Cd2 Mn3 O5 (I4/mmm); DFT (PBEsol); calculated E_gap 0.00 eV